r2SCAN+rVV10 gives the band of the bend of CH bonded to two C and Ru (the 2nd highest in wavenumber of 5 such; one mode per cell) at the reacting site after the step O-H* + RuCp2 → O-Ru(C5H5)* + CpH on OH-terminated α-cristobalite SiO2(101) with 4.9 single Si-OH groups per nm² (1.6 nm² per periodic cell) (remark: not checked against measurements; the product may have lower forms) an infrared intensity (per cell, field normal to the surface) of 0.0 km/mol.
RPBE//rev-vdW-DF2 gives Zn/Ni(111) adlayer system with atomic Zn (slab cell with a surface area of 0.85 nm²) (remark: not checked against measurements) a mean adsorption energy per adsorbate (negative if bound) (1.2 per nm²) of -1.06 eV, a mean adsorption energy per adsorbate (negative if bound) (11.8 per nm²) of -1.19 eV, a mean adsorption energy per adsorbate (negative if bound) (14.2 per nm²) of -1.20 eV, a mean adsorption energy per adsorbate (negative if bound) (16.5 per nm²) of -1.14 eV and a mean adsorption energy per adsorbate (negative if bound) (18.9 per nm²) of -1.10 eV.
r2SCAN+rVV10 gives the reaction Si-O + H2 → Si-H + H-O of one molecule with one Si-O bond in phosphosilicate glass (PSG) with P:Si = 1:8 (Si32P4O74 model) (attack on Si bonded to 4 O, cleaving one typical 1.62 Å bond to O that bridges 2 Si at 148°) (remark: this method missed its lab check on reaction energies; the glass is a bond-switching model) a reaction energy (from the free gas and the empty glass, negative if favourable) of 1.45 eV.
r2SCAN gives heavily doped GaAs (F-43m) with 3.12% substitution of As by Bi ([Bi] = 6.9×10²⁰ cm⁻³) (periodically repeated neutral impurity with -43m point symmetry, at the pure host's r2SCAN lattice constants) (remark: not checked against measurements) a mean nearest-neighbor distance of Bi of 2.635 Å, a displacement of Bi from the lattice site of 0.00 Å and a mean nearest-neighbor distance of the replaced atom in the undoped host of 2.454 Å.
LAK ΔSCF on r2SCAN geometries gives an O atom (bonded to 1 Al at 1.81 Å and 2 Mo at 1.97 to 2.06 Å; 2.5 Å from the defect's centre; 1.3 Å outside the electrode's outer plane) at a Mo vacancy (0.3 Å outside the electrode's outer plane) in a stack of amorphous Al2O3 capacitor with Mo(110) electrodes and 6.2 excess O atoms per nm² (remark: atoms' shifts narrowly missed their lab check; one small model of the interface; the stack has a lower, rebuilt form) a core-level O 1s binding-energy shift (relative to the same atom without the defect) of -0.67 eV.
LAK on r2SCAN+rVV10 geometries gives 2H-WS2 (P63/mmc) substitutionally doped with nitrogen to 7.7×10²⁰ cm⁻³ (2.08% of the sulfur sites) (layered bulk, periodic dopants (q = 0), undoped r2SCAN+rVV10 cell, w/o SOC) (remark: the same calculation in HSE06 missed its lab check) an optical effective mass (undoped host with as many holes in rigid bands) of 0.776 m_e and a unscreened plasma energy (undoped host with as many holes in rigid bands) of 1.17 eV.
rev-vdW-DF2 with HSE06 band edges gives Ti on Hf's site in HfZrO4 (space group Cmmm) (with the pure elements as reservoirs) (remark: not checked against measurements) a formation energy with Fermi level in mid gap of 1.47 eV and a most stable charge with Fermi level in mid gap of 0.00 e.
HISS predicts that defect complex V_O + 2 F near the heterointerface of an amorphous SiO2 film on amorphous InGaZnO4 (in the amorphous InGaZnO4, 0.7 Å away from interface 2) (remark: one site in one model; a lower structure may be missing; not checked against measurements) has a binding energy (positive if bound) relative to 2 free F atoms (Fermi level at the VBM of amorphous InGaZnO4) of 2.96 eV, a binding energy (positive if bound) relative to 2 free F atoms (Fermi level at mid-gap of amorphous InGaZnO4) of 6.52 eV and a binding energy (positive if bound) relative to 2 free F atoms (Fermi level at the CBM of amorphous InGaZnO4) of 10.07 eV.